[PET-OMat-S (machine-learned potential)] ThPdSn (space group F-43m), (110) surface, 11.9 Å film: E_surf = 1.21 J m-2